Computed values

Compound; Case; Method; Remark; C_Q(⁷¹Ga) [MHz]; Asymmetry parameter η of the electric field gradient tensor
amorphous InGaZnO4; "Ga atom (with a share of the trapped electrons; neighbours O at 1.90, 1.91, 1.92 and 2.32 Å; nearest metal Ga at 2.71 Å; 1.67 Å from the defect) at an O vacancy (charge 0; the missing O was bonded to 1 In, 2 Ga and 1 Zn; nearest metals Ga at 1.5 Å, Ga at 1.7 Å, Zn at 2.2 Å, In at 2.4 Å and Ga at 3.5 Å)"; r²SCAN; "such values missed their lab check; a learned potential made the glass; the sign means little, as η is near 1"; 6.8; 0.78